[ωB97X-D3(BJ)] gaseous NbBr2⁺, triplet, cation of: niobium dibromide: zero-point vibrational energy = 0.048 eV
[ωB97X-D3(BJ)] gaseous Ge(NCO)4⁻, doublet, anion of: tetrakis(isocyanato)germane: zero-point vibrational energy = 1.433 eV
[ωB97X-D3(BJ)] gaseous SnH3(iPr)⁺, doublet, in loosely held pieces, cation of: trihydrido(isopropyl)tin: zero-point vibrational energy = 3.039 eV
[ωB97X-D3(BJ)] gaseous GeF2(NH2)⁺, singlet, cation of: amidodifluorogermanium: zero-point vibrational energy = 0.849 eV, lowest harmonic frequency = 191 cm⁻¹, largest harmonic wavenumber = 3665 cm⁻¹
[ωB97X-D3(BJ)] gaseous NBr2⁻, triplet, in loosely held pieces, anion of: nitrogen dibromide: zero-point vibrational energy = 0.062 eV
[ωB97X-D3(BJ)] gaseous GaFBr, name: bromofluorogallium: zero-point vibrational energy = 0.068 eV
[ωB97X-D3(BJ)] gaseous SeO2F2⁺, doublet, cation of: difluorodioxoselenium: zero-point vibrational energy = 0.305 eV, lowest harmonic frequency = 209 cm⁻¹, largest harmonic wavenumber = 1119 cm⁻¹
[ωB97X-D3(BJ)] gaseous AsH2(SiH3)⁻, doublet, anion of: (silyl)arsine (remark: the ion is at best metastable): zero-point vibrational energy = 0.994 eV, lowest harmonic frequency = 107 cm⁻¹, largest harmonic wavenumber = 2203 cm⁻¹
[ωB97X-D3(BJ)] gaseous WOF4(NHMe2)⁻, doublet, anion of: (dimethylamine)tetrafluorooxotungsten: zero-point vibrational energy = 2.918 eV
[ωB97X-D3(BJ)] gaseous WCp2⁻, doublet, anion of: bis(cyclopentadienyl)tungsten: zero-point vibrational energy = 4.487 eV
[ωB97X-D3(BJ)] gaseous Sb(NMe2)3, name: tris(dimethylamido)antimony: zero-point vibrational energy = 6.729 eV
[ωB97X-D3(BJ)] gaseous TeO2F⁺, singlet, rearranged, cation of: fluorodioxotellurium: zero-point vibrational energy = 0.217 eV
[ωB97X-D3(BJ)] gaseous PI2, name: phosphorus diiodide: zero-point vibrational energy = 0.053 eV
[ωB97X-D3(BJ)] gaseous FeOCl⁺, quintet, cation of: chlorooxoiron: zero-point vibrational energy = 0.107 eV
[ωB97X-D3(BJ)] gaseous Zr(SiCl3)Cl3, name: trichloro(trichlorosilyl)zirconium: zero-point vibrational energy = 0.269 eV, lowest harmonic frequency = 20 cm⁻¹, largest harmonic wavenumber = 585 cm⁻¹
[ωB97X-D3(BJ)] gaseous HfCl(NMe2)2, name: chlorobis(dimethylamido)hafnium: zero-point vibrational energy = 4.481 eV
[ωB97X-D3(BJ)] gaseous SeI4⁻, doublet, rearranged, anion of: selenium tetraiodide: zero-point vibrational energy = 0.057 eV, lowest harmonic frequency = 14 cm⁻¹, largest harmonic wavenumber = 233 cm⁻¹
[ωB97X-D3(BJ)] gaseous NiMe2, name: dimethylnickel (remark: a ground state's spin is unsure): zero-point vibrational energy = 1.890 eV
[ωB97X-D3(BJ)] gaseous ReO2F2, name: difluorodioxorhenium: zero-point vibrational energy = 0.293 eV, lowest harmonic frequency = 143 cm⁻¹, largest harmonic wavenumber = 1109 cm⁻¹
[ωB97X-D3(BJ)] gaseous ZrF(NH2)⁺, doublet, cation of: amidofluorozirconium: zero-point vibrational energy = 0.719 eV, lowest harmonic frequency = 119 cm⁻¹, largest harmonic wavenumber = 3597 cm⁻¹
[ωB97X-D3(BJ)] gaseous GeCl2(py), name: dichloro(pyridine)germanium: zero-point vibrational energy = 2.570 eV
[ωB97X-D3(BJ)] gaseous NbBr3⁺, doublet, cation of: niobium tribromide: zero-point vibrational energy = 0.078 eV
[ωB97X-D3(BJ)] gaseous Sn(vinyl)4⁺, doublet, cation of: tetravinyltin: zero-point vibrational energy = 4.539 eV
[ωB97X-D3(BJ)] gaseous NiCl2(py), name: dichloro(pyridine)nickel: zero-point vibrational energy = 2.571 eV
[ωB97X-D3(BJ)] gaseous Mo(iPrCp)2H2⁺, doublet, cation of: dihydridobis(isopropylcyclopentadienyl)molybdenum: zero-point vibrational energy = 9.762 eV
[ωB97X-D3(BJ)] gaseous SnH3Br⁺, doublet, cation of: bromotrihydridotin: zero-point vibrational energy = 0.565 eV, lowest harmonic frequency = 156 cm⁻¹, largest harmonic wavenumber = 2090 cm⁻¹
[ωB97X-D3(BJ)] gaseous SiMe(NH2)2, name: diamido(methyl)silicon: zero-point vibrational energy = 2.417 eV
[ωB97X-D3(BJ)] gaseous BBr3(SMe2), name: tribromo(dimethyl sulfide)boron: zero-point vibrational energy = 2.318 eV
[ωB97X-D3(BJ)] gaseous GeH3(vinyl), name: vinylgermane: zero-point vibrational energy = 1.796 eV
[ωB97X-D3(BJ)] gaseous ZrCl4(PMe3), name: tetrachloro(trimethylphosphine)zirconium: zero-point vibrational energy = 3.286 eV
[ωB97X-D3(BJ)] gaseous In(vinyl)⁻, doublet, anion of: vinylindium: zero-point vibrational energy = 1.075 eV, lowest harmonic frequency = 159 cm⁻¹, largest harmonic wavenumber = 3111 cm⁻¹
[ωB97X-D3(BJ)] gaseous NiCp, name: (cyclopentadienyl)nickel: zero-point vibrational energy = 2.239 eV